Simulation summary

AlAs (aluminium arsenide), Al antisite on the As site (Al_As), spin magnetic moments of 0 and 1 μB in charge states +4 and +3, respectively by r2SCAN meta-GGA (remark: one charge is never the lowest (negative U); one charge would lose its carrier to a band; this method missed its lab check) -> transition level ε(4+/3+) measured from the VBM -0.05 eV, transition level ε(4+/3+) measured down from the CBM 1.85 eV
YAl₃N₄ (yttrium aluminum nitride) (Cm), Au incorporated on the Y sublattice (Au_Y), ordered alloy by HSE06 hybrid DFT (remark: spin-orbit coupling matters here, and is left out; less sure for a partly filled d or f shell; the host's gap may be too narrow) -> transition level ε(2+/0) measured from the VBM 1.12 eV, transition level ε(2+/0) measured down from the CBM 2.61 eV, transition level ε(0/-) measured from the VBM 1.57 eV, transition level ε(0/-) measured down from the CBM 2.16 eV, transition level ε(-/2-) measured from the VBM 2.38 eV, transition level ε(-/2-) measured down from the CBM 1.35 eV
hexagonal La2O3 (P-3m1), Ca on La's site by HSE06 hybrid DFT (remark: r2SCAN misplaces the host's 4f levels; the host's gap may be too narrow; not checked against measurements) -> transition level ε(+/-) measured from the VBM 1.15 eV, transition level ε(+/-) measured down from the CBM 4.08 eV
Si₂CN₄ (silicon carbodiimide nitride) (Aea2), Ru incorporated on the Si sublattice (Ru_Si) by DD-RSH-CAM (remark: less sure for a partly filled d or f shell; a charge may not be stable; the carriers may be the host's own) -> transition level ε(2+/+) measured from the VBM 0.30 eV, transition level ε(2+/+) measured down from the CBM 7.16 eV, transition level ε(3-/4-) measured from the VBM 7.44 eV, transition level ε(3-/4-) measured down from the CBM 0.02 eV
ordered AlSb₀.₁₂₅As₀.₈₇₅ (F4̄3m), interstitial F (Fᵢ), ordered alloy by HSE06 hybrid DFT (remark: a lower state may be missing; may be too deep; a charge may not be stable; a less sure level; this method missed its lab check) -> transition level ε(+/0) measured from the VBM 0.15 eV, transition level ε(+/0) measured down from the CBM 1.51 eV
ordered Hf₀.₅Zr₀.₅O₂ (P1̄), Ba incorporated on the Zr sublattice (Ba_Zr), ordered alloy by DD-RSH-CAM -> transition level ε(4+/0) measured from the VBM 1.60 eV, transition level ε(4+/0) measured down from the CBM 4.92 eV, transition level ε(0/2-) measured from the VBM 2.36 eV, transition level ε(0/2-) measured down from the CBM 4.16 eV
GaN (gallium(III) nitride), vacancy–Fe defect pair (V_Ga–Fe_Ga), ground-state configuration in each charge state by DD-r2SCAN (remark: the spin is unsure; not checked against measurements) -> transition level ε(+/0) measured from the VBM 0.99 eV, d(ET − EV)/dp, +1/0 level -19 meV/GPa, pressure coefficient of the energy separation from the (+1/0) level up to the CBM 56 meV/GPa
4H-carborundum, Ti–O defect pair (Ti_Si–O_C), ground-state configuration in each charge state by DD-r2SCAN (remark: the spin is unsure; not checked against measurements) -> transition level ε(+/0) measured from the VBM 2.38 eV, d(ET − EV)/dp, +1/0 level 13 meV/GPa, pressure coefficient of the energy separation from the (+1/0) level up to the CBM -10 meV/GPa
ordered Mg₀.₁₂₅Zn₀.₈₇₅Se (F4̄3m), Cr incorporated on the Mg sublattice (Cr_Mg), ordered alloy by DD-RSH-CAM (remark: less sure for a partly filled d or f shell; this method missed its lab check) -> transition level ε(+/0) measured from the VBM 0.47 eV, transition level ε(+/0) measured down from the CBM 2.73 eV, transition level ε(0/-) measured from the VBM 2.99 eV, transition level ε(0/-) measured down from the CBM 0.21 eV
ordered Mg₀.₅Zn₀.₅Se (P4̄m2), Zr incorporated on the Zn sublattice (Zr_Zn), ordered alloy by G0W0 from r2SCAN + r2SCAN+rVV10 relaxation energies (remark: less sure for a partly filled d or f shell; the host's gap may be too narrow; not converged with the cell's size; not checked against measurements) -> transition level ε(2+/+) measured from the VBM 1.96 eV
GaAs (gallium(III) arsenide), Ir incorporated on the Ga sublattice (Ir_Ga), ground-state configuration in each charge state by DD-r2SCAN (remark: the spin is unsure) -> transition level ε(0/-) measured from the VBM 0.83 eV, d(ET − EV)/dp, 0/-1 level 8 meV/GPa, pressure coefficient of the energy separation from the (0/-1) level up to the CBM 105 meV/GPa
ZnTe (zinc telluride), Zn monovacancy (V_Zn), spin magnetic moments of 1 and 0 μB in charge states -1 and -2, respectively by r2SCAN meta-GGA (remark: depends on the cell's size; this method missed its lab check) -> transition level ε(-/2-) measured from the VBM 0.34 eV, transition level ε(-/2-) measured down from the CBM 1.46 eV
rutile stannic oxide, C incorporated on the O sublattice (C_O), spin magnetic moments of 0 and 1 μB in charge states +6 and +5, respectively by HISS (remark: it has rearranged away from the named sites; the same atoms are lower as another defect; one charge is never the lowest (negative U); an unsure charge correction; this method missed its lab check) -> transition level ε(6+/5+) measured from the VBM 2.15 eV, transition level ε(6+/5+) measured down from the CBM 1.90 eV
BN (boron nitride) (F4̄3m), Pb incorporated on the B sublattice (Pb_B) by DD-RSH-CAM (remark: spin-orbit coupling matters here, and is left out; not converged with the cell's size; this method missed its lab check) -> transition level ε(+/0) measured from the VBM 5.48 eV, transition level ε(+/0) measured down from the CBM 1.06 eV
monoclinic hafnium dioxide, Cu–Sc defect pair (Cuᵢ–Sc_Hf), total magnetic moment 0 μB for q = 0 and 1 μB for q = -1, metastable configuration at q = 0 by HISS (remark: one charge is never the lowest (negative U); this method missed its lab check) -> transition level ε(0/-) measured from the VBM 5.92 eV, transition level ε(0/-) measured down from the CBM 0.65 eV
ZnO (zinc(II) oxide), vanadium incorporated on the Zn sublattice, spin magnetic moments of 1 and 2 μB in charge states +2 and +1, respectively by HSE06 hybrid DFT -> transition level ε(2+/+) measured from the VBM 1.40 eV, transition level ε(2+/+) measured down from the CBM 1.14 eV
β-trisilicon tetranitride, H–Ti defect pair (Hᵢ–Ti_Si), total magnetic moment 0 μB for q = +1 and 1 μB for q = 0, metastable configuration at q = 0 by r2SCAN meta-GGA (remark: this method missed its lab check) -> transition level ε(+/0) measured from the VBM 2.43 eV, transition level ε(+/0) measured down from the CBM 2.56 eV
monoclinic gallia, Be incorporated on the Ga sublattice (Be_Ga), 4-fold O-coordinated Ga site, mean distance 1.84 Å, total magnetic moment 1 μB for q = 0 and 0 μB for q = -1 by HSE06 hybrid DFT -> transition level ε(0/-) measured from the VBM 1.20 eV, transition level ε(0/-) measured down from the CBM 3.01 eV
ordered Mg₀.₂₅Zn₀.₇₅Se (P4̄3m), interstitial Al (Alᵢ), ordered alloy by G0W0 from r2SCAN + r2SCAN relaxation energies (remark: a lower state may be missing; the guest may have taken a host atom's site; an unsure finite-size correction; the host's gap may be too narrow; not converged with the cell's size; not checked against measurements) -> transition level ε(3+/+) measured from the VBM 1.70 eV
cubic diamond (carbon), O substitutional (O_C), spin magnetic moments of 1 and 0 μB in charge states +1 and 0, respectively by HSE06 hybrid DFT (remark: the spin is unsure; may be a broken-symmetry spin state) -> transition level ε(+/0) measured from the VBM 2.08 eV, transition level ε(+/0) measured down from the CBM 3.22 eV
theta-aluminium oxide, Mg–F defect pair (Mg_Al–F_O), ground-state configuration in each charge state by HSEsol (remark: its two charges lie on unlike sites or axes; not checked against measurements) -> transition level ε(0/2-) measured from the VBM 6.41 eV, d(ET − EV)/dp, 0/-2 level 13 meV/GPa, pressure coefficient of the energy separation from the (0/-2) level up to the CBM 31 meV/GPa
ordered Ga₀.₂₅Al₀.₇₅P (P4̄3m), Ca incorporated on the Ga sublattice (Ca_Ga), ordered alloy by DD-RSH-CAM (remark: not converged with the cell's size; a lower state may be missing; a charge may not be stable; this method missed its lab check) -> transition level ε(+/0) measured from the VBM 0.08 eV, transition level ε(+/0) measured down from the CBM 2.38 eV
CdTe (cadmium(II) telluride), interstitial Ti (Tiᵢ) by DD-RSH-CAM (remark: a lower state may be missing; spin-orbit coupling matters here, and is left out; less sure for a partly filled d or f shell; a charge may not be stable; this method missed its lab check) -> transition level ε(3+/2+) measured from the VBM 0.09 eV, transition level ε(3+/2+) measured down from the CBM 1.87 eV
InP (indium(III) phosphide), Pt incorporated on the In sublattice (Pt_In), spin magnetic moments of 2 and 3 μB in charge states +1 and 0, respectively by r2SCAN meta-GGA (remark: the spin is unsure; this method missed its lab check) -> transition level ε(+/0) measured from the VBM 0.21 eV, transition level ε(+/0) measured down from the CBM 0.82 eV
an extra La atom in hydrogenated amorphous silicon carbonitride (SiCN:H) with 39% H, mean over cells' lowest sites by r2SCAN meta-GGA (remark: not checked against measurements; the glass is a bond-switching model) -> transition level ε(3+/+) measured from the VBM 0.38 eV
α-quartz silicon dioxide (P3₂21), Hf–F defect pair (Hf_Si–F_O), ground-state configuration in each charge state by DD-r2SCAN (remark: not checked against measurements) -> transition level ε(+/-) measured from the VBM 7.00 eV, d(ET − EV)/dp, +1/-1 level 76 meV/GPa, pressure coefficient of the energy separation from the (+1/-1) level up to the CBM 53 meV/GPa
Al4Sb3As (P-43m), Ta on Al's site, an ordered alloy by HSE06 hybrid DFT (remark: spin-orbit coupling matters here, and is left out; less sure for a partly filled d or f shell) -> transition level ε(+/0) measured from the VBM 0.46 eV, transition level ε(+/0) measured down from the CBM 0.97 eV
OH on Sb's site in free-standing monolayer antimonene (buckled honeycomb) by r2SCAN+rVV10 with spin–orbit coupling (remark: such values missed their lab check) -> transition level ε(+/0) measured from the VBM -0.49 eV, transition level ε(+/0) measured down from the CBM 1.72 eV, vacuum-referenced (+1/0) charge transition level -5.29 eV, transition level ε(0/-) measured from the VBM 1.02 eV, transition level ε(0/-) measured down from the CBM 0.21 eV, vacuum-referenced (0/-1) charge transition level -3.78 eV
F_Se in free-standing monolayer 2H-WSe₂ under 2% biaxial tensile strain by dielectric-dependent range-separated hybrid r2SCAN (remark: a charge is only barely stable; such values missed their lab check) -> transition level ε(0/-) measured from the VBM 2.29 eV, transition level ε(0/-) measured down from the CBM 0.00 eV, vacuum-referenced (0/-1) charge transition level -3.56 eV
InAl3As4 (P-43m), Zr on Al's site, an ordered alloy by r2SCAN with HSE06 band edges + a polaron self-interaction correction (remark: less sure for a partly filled d or f shell; this method missed its lab check) -> transition level ε(+/0) measured from the VBM 1.37 eV, transition level ε(+/0) measured down from the CBM 0.78 eV
ordered Ga₀.₇₅Al₀.₂₅P (P4̄3m), Li incorporated on the Ga sublattice (Li_Ga), ordered alloy by HSE06 hybrid DFT (remark: may be too deep) -> transition level ε(0/-) measured from the VBM 0.28 eV, transition level ε(0/-) measured down from the CBM 2.00 eV, transition level ε(-/2-) measured from the VBM 0.67 eV, transition level ε(-/2-) measured down from the CBM 1.61 eV
ZrSiO₄ (zirconium orthosilicate) (I4₁/amd), Si monovacancy (V_Si), total magnetic moment 0 μB for q = -2 and 1 μB for q = -3, metastable configuration at q = -3 by r2SCAN meta-GGA (remark: one charge is never the lowest (negative U); this method missed its lab check) -> transition level ε(2-/3-) measured from the VBM 4.86 eV, transition level ε(2-/3-) measured down from the CBM 0.38 eV